When Pd6PtAu5 in Cmmm is calculated with DFT (r2SCAN), the plasma energy is 4.70 eV, the rms electron group velocity at EF is 3.94 ×10⁵ m/s, the ρ0λ product is 10.6 ×10⁻¹⁶ Ω m², the plasma frequency along the direction where it is lowest is 4.20 eV, the highest plasma frequency ωp in any direction is 5.07 eV and the ρ × λ (best axis) is 9.38 ×10⁻¹⁶ Ω m².

When Mg4Pt2AlGe in P-6m2 is calculated with DFT (r2SCAN), the plasma energy is 4.75 eV, the rms electron group velocity at EF is 9.96 ×10⁵ m/s, the ρ0λ product is 22.3 ×10⁻¹⁶ Ω m², the plasma frequency along the direction where it is lowest is 1.22 eV, the highest plasma frequency ωp in any direction is 5.75 eV and the ρ × λ (best axis) is 15.4 ×10⁻¹⁶ Ω m².

When Pt2InGa in P21/m is calculated with DFT (r2SCAN), the plasma energy is 6.11 eV, the rms electron group velocity at EF is 10.0 ×10⁵ m/s, the ρ0λ product is 14.2 ×10⁻¹⁶ Ω m², the plasma frequency along the direction where it is lowest is 4.80 eV, the highest plasma frequency ωp in any direction is 6.93 eV and the ρ × λ (best axis) is 11.2 ×10⁻¹⁶ Ω m².

We ran DFT (r2SCAN) on LaPd4Si2 in P42/mnm and found that its plasma energy is 3.45 eV, its rms electron group velocity at EF is 3.86 ×10⁵ m/s, its ρ0λ product is 18.8 ×10⁻¹⁶ Ω m², its plasma frequency along the direction where it is lowest is 2.94 eV, its highest plasma frequency ωp in any direction is 4.29 eV and its ρ × λ (best axis) is 13.9 ×10⁻¹⁶ Ω m².